The point defect Pt_Ag in AgCuIn4 in I422, #97 (1 in every 4 substituted) was studied in SevenNet-0 (machine-learned potential), where its substitution energy E_sub equals -1.28 eV.

Within PET-OMAD-S (machine-learned potential), the point defect As_Se in SnGe2SeTe2 in P3m1, #156 (1 in every 4 substituted) is found to have a substitution energy E_sub of 0.73 eV.

Within PET-OMat-S (machine-learned potential), the point defect Mo_W in NbWS2Se2 in P-6m2, #187 (1 in every 4 substituted) (remark: doubtful: it includes the strain energy of another functional's geometry) is found to have a substitution energy E_sub of -0.21 eV.

The point defect B_C in Si2CGe in P6_3mc, #186 (1 in every 8 substituted) was studied in revTPSS (remark: doubtful: it includes the strain energy of another functional's geometry), where its substitution energy E_sub equals -1.16 eV.

The point defect Li_Zn (site 1 of 2) in ordered Cd0.5Zn0.5S0.75Se0.25 in P3m1, #156 (1 in every 8 substituted) was studied in PBE+D3(BJ) (remark: doubtful: it includes the strain energy of another functional's geometry), where its substitution energy E_sub equals -0.13 eV.

Within MACE-MPA-0 (machine-learned potential), the point defect B_C (site 1 of 3) in SnC in P3m1, #156 (1 in every 12 substituted) is found to have a substitution energy E_sub of -1.21 eV.

Within MACE-MPA-0 (machine-learned potential), the point defect Y_Sc in ScInAl2O6 in R3, #146 (1 in every 4 substituted) is found to have a substitution energy E_sub of 0.12 eV.

The point defect Se_F in L-SbOF (1 in every 8 substituted) was studied in SevenNet-0+D3(BJ) (machine-learned potential), where its substitution energy E_sub equals 3.76 eV.

Within SCAN, the point defect Bi_Sn in ordered Sn0.125Ge0.625Si0.25 in P3m1, #156 (1 in every 4 substituted) (remark: doubtful: it includes the strain energy of another functional's geometry) is found to have a substitution energy E_sub of 1.09 eV.

Within rVV10, the point defect In_Cu in Sn3CuO4 in P4mm, #99 (1 in every 4 substituted) is found to have a substitution energy E_sub of -1.22 eV.

Within PW91, the point defect Pb_Cu in CuAl in P-6m2, #187 (1 in every 18 substituted) (remark: doubtful: it includes the strain energy of another functional's geometry) is found to have a substitution energy E_sub of 3.12 eV.

Within r2SCAN meta-GGA, the point defect As_Se in a sheet of ordered InSe0.5S0.5 (1 in every 8 substituted) (remark: doubtful: it includes the strain energy of another functional's geometry) is found to have a substitution energy E_sub of 1.89 eV.